- InPd4Sb3(100) in Imm2, thickness t = 8.1 Å: r2SCAN+rVV10 surface energy per unit area 1.15 J/m2
- BiNa2Rb(110) in Fm-3m, thickness t = 8.5 Å: DFT-r2SCAN surface energy per unit area 0.37 J/m2
- Na2PtS2(100) in Cmc2_1, thickness t = 5.3 Å: DFT-PBEsol surface energy per unit area 1.21 J/m2
- CLa6O5(010) in C2/m, thickness t = 16.4 Å: DFT-PBEsol surface energy per unit area 1.15 J/m2
- AgCrTe2 in R-3m, (10-10) surface, 5.7 Å film: MS1 (remark: doubtful: it includes the strain energy of another functional's geometry) surface energy per unit area 0.50 J/m2
- AlAs2B(100) in P-4m2, thickness t = 9.1 Å: r2SCAN+D3(BJ)-ATM surface energy per unit area 1.02 J/m2
- Al3Co2Cu(110) in P4/mmm, thickness t = 10.0 Å: SOGGA (remark: doubtful: it includes the strain energy of another functional's geometry) surface energy per unit area 2.21 J/m2
- AuBiSe3Sr(010) in P2_1/m, thickness t = 12.2 Å: DFT-HSE06 (remark: doubtful: it includes the strain energy of another functional's geometry) surface energy per unit area 0.18 J/m2
- AuLiS2(110) in C2/m, thickness t = 12.6 Å: PET-OMat-S (machine-learned potential) surface energy per unit area 0.58 J/m2
- Mo3Ta5(110) in P4/mmm, thickness t = 6.8 Å: DFT-HSE06 (remark: doubtful: it includes the strain energy of another functional's geometry) surface energy per unit area 2.90 J/m2
- GaNb(001) in I4_1/amd, thickness t = 19.7 Å: r2SCAN+D3(BJ)-ATM surface energy per unit area 2.60 J/m2
- In2AlSb3 in Imm2, (010) surface, 13.5 Å film: PET-OMat-S (machine-learned potential) surface energy per unit area 0.37 J/m2